According to DFT-HSE06, a neutral tungsten monovacancy (V_W) (15-fold site) in W₃RhB₃ [Cmcm] (42-site supercell, all Δμ = 0 relative to the elemental phases) (remark: doubtful: it includes the strain energy of another functional's geometry) has an E_f of 3.0 eV.